Computed values

Within PBEsol ΔSCF on HSE06 geometries, a Ga atom (bonded to 2 O at 1.78 to 2.04 Å and 2 N at 1.91 to 1.92 Å; 2.0 Å from the defect's centre; 0.7 Å into the GaN from the interface at the Ga face (0001) of GaN) at an N vacancy (charge 0; spin moment 1 μB; 1.3 Å into the GaN from the interface at the Ga face (0001) of GaN) in a stack of SiO2 on the polar faces of GaN (remark: atoms' shifts narrowly missed their lab check; one small model of the interface; atoms move off their sites) is found to have an initial-state part of the Ga 2p shift (relative to the mean line inside the GaN without the defect) of -0.19 eV and a final-state (screening) part of the Ga 2p shift (relative to the mean line inside the GaN without the defect) of 0.35 eV.
Within binary-encounter-Bethe (BEB) theory on G0W0 levels//ωB97X-D3(BJ), gaseous TeMe(NiPr2) (name: (diisopropylamido)(methyl)tellurium) (remark: not checked against measurements) is found to have a total electron-impact ionization cross section at 50 eV of 28.6 Å², a total electron-impact ionization cross section at 70 eV of 29.6 Å², a total electron-impact ionization cross section at 100 eV of 28.2 Å², a total electron-impact ionization cross section at 200 eV of 21.8 Å², a total electron-impact ionization cross section at 500 eV of 12.5 Å² and a total electron-impact ionization cross section at 1000 eV of 7.49 Å².
Ti solute in tantalum nitride in No. 189 (rich limits set by the pure elements or spontaneous vacancies, ignoring other compounds) was studied in optB86b-vdW on r2SCAN geometries (remark: not checked against measurements; may not be converged with the cell's size; this route is in doubt), where its equilibrium activation energy of diffusion as an interstitial, from its most stable site (Ta-rich) equals 10.44 eV and its equilibrium activation energy of diffusion as an interstitial, from its most stable site (N-rich) equals 13.12 eV.
Within LAK on r2SCAN geometries, a Ga atom (bonded to 5 O; 3.98 Å from the defect) at an O vacancy (charge 0; the missing O was bonded to 2 In and 1 Ga; nearest metals Ga at 1.6 Å, In at 1.8 Å, In at 2.5 Å, In at 3.3 Å and In at 3.5 Å) in amorphous In-Ga-Zn oxide (In:Ga:Zn = 4:1:1) (remark: such values missed their lab check; a learned potential made the glass) is found to have a quadrupole coupling C_Q of ⁷¹Ga of -12.3 MHz.